Computed values

Crystal  Space group  System  Method  Remark  Result
distrontium cuprate (Sr2CuO3)  Immm  (100) in-plane biaxial strain of +1.5%  BEEF-vdW  -  average DOS within approximately ±0.2 eV of the Fermi level 0.135 states/eV per atom; strain-induced change in total energy 4.612 meV per atom; mean in-plane stress σ∥ (positive = tensile) 3.353 GPa
HgPb4Se5  I4/mmm  -  r2SCAN+rVV10  -  average DOS within approximately ±0.2 eV of the Fermi level 0.051 states/eV per atom
AuRuY  Imma  -  SCAN  -  average DOS within approximately ±0.2 eV of the Fermi level 0.708 states/eV per atom
AgAu2In  Cmc2_1  -  HSE06  -  average DOS within approximately ±0.2 eV of the Fermi level 0.235 states/eV per atom
molybdenum diarsenide (MoAs2)  C2/m  -  LDA  -  average DOS within approximately ±0.2 eV of the Fermi level 0.372 states/eV per atom
tin ditelluride (SnTe2)  P6_3mc  (0001) in-plane biaxial strain of -2%  rev-vdW-DF2  doubtful: it relaxed to a cell whose proportions differ from the given one's by over 8%  average DOS within approximately ±0.2 eV of the Fermi level 0.573 states/eV per atom; strain-induced change in total energy 4.426 meV per atom; mean in-plane stress σ∥ (positive = tensile) -1.123 GPa
MgPd3  Pmmn  under an applied pressure of 3 GPa  GGA-PBEsol  -  average DOS within approximately ±0.2 eV of the Fermi level 0.756 states/eV per atom
Au6In2Pd  C2/m  -  r²SCAN  -  average DOS within approximately ±0.2 eV of the Fermi level 0.269 states/eV per atom
Cu2Au3Sn  Cmmm  -  GGA-PBEsol  -  average DOS within approximately ±0.2 eV of the Fermi level 0.292 states/eV per atom; arithmetic mean of the Voigt and Reuss shear moduli 23.20 GPa; Hill-averaged Young's modulus 65.96 GPa; Poisson's ratio (Hill) 0.422; polycrystalline longitudinal elastic wave velocity vl 3.452 km/s; isotropic aggregate VS 1.270 km/s
Mo4RhPt2Ni  Amm2  -  r²SCAN  -  average DOS within approximately ±0.2 eV of the Fermi level 0.960 states/eV per atom
InPt2  Fm-3m  under an applied pressure of 15 GPa  HSE06  -  average DOS within approximately ±0.2 eV of the Fermi level 0.173 states/eV per atom; mean Fermi speed 14.29 10⁵ m/s; H − H(P63/mmc) 457.5 meV per atom
Co3Fe3Pd2  P4mm  -  SCAN+rVV10  -  average DOS within approximately ±0.2 eV of the Fermi level 0.458 states/eV per atom; spin polarisation of the electronic states near the Fermi level -44.33 %; maximum atom-resolved spin moment 3.134 Bohr magnetons
Nb2Ru5  R-3m  -  GGA-PBEsol  -  average DOS within approximately ±0.2 eV of the Fermi level 1.254 states/eV per atom; arithmetic mean of the Voigt and Reuss shear moduli 63.89 GPa; Hill-averaged Young's modulus 177.8 GPa; C11 440.1 GPa; C12 212.4 GPa; C13 170.3 GPa
Cs2NbI6  Fm-3m  +2.4% biaxial strain in the (110) plane, other dimensions held  GGA-PBEsol  doubtful: a missing or small moment may come from starting with too little spin, or none  average DOS within approximately ±0.2 eV of the Fermi level 1.046 states/eV per atom
Nb3Pd2  I4/mmm  -  GGA-PBEsol  -  average DOS within approximately ±0.2 eV of the Fermi level 0.743 states/eV per atom
MnOsSi2  P21  -  mTASK  -  average DOS within approximately ±0.2 eV of the Fermi level 0.167 states/eV per atom; spin polarisation of the electronic states near the Fermi level -78.00 %; maximum atom-resolved spin moment 3.161 Bohr magnetons
CoNiGe2Si2  R3m  at 7.5 GPa  GGA-PBEsol  -  average DOS within approximately ±0.2 eV of the Fermi level 0.192 states/eV per atom
Au4MnTiZn2  P4/mmm  -  mBEEF  -  average DOS within approximately ±0.2 eV of the Fermi level 0.497 states/eV per atom; spin polarisation of the electronic states near the Fermi level -1.30 %; maximum atom-resolved spin moment 4.228 Bohr magnetons
S6SnW2  P3m1  (0001) in-plane biaxial strain of -3%  vdW-DF2  -  average DOS within approximately ±0.2 eV of the Fermi level 0.122 states/eV per atom
BiCdGaSe  R3m  -  rSCAN  -  average DOS within approximately ±0.2 eV of the Fermi level 0.029 states/eV per atom
Ta5C3As2  R-3m  -  optB88-vdW  -  average DOS within approximately ±0.2 eV of the Fermi level 0.413 states/eV per atom
Au5Mg2P2  P4/mmm  -  HSE06  -  average DOS within approximately ±0.2 eV of the Fermi level 0.177 states/eV per atom
Pd3PtSi4Zr2  P-4m2  -  SCAN  -  average DOS within approximately ±0.2 eV of the Fermi level 0.384 states/eV per atom
LiMnPd2  Fm-3m  -  r²SCAN  -  average DOS within approximately ±0.2 eV of the Fermi level 0.221 states/eV per atom; mean Fermi speed 9.180 10⁵ m/s; spin polarisation of the electronic states near the Fermi level -4.65 %; maximum atom-resolved spin moment 4.050 Bohr magnetons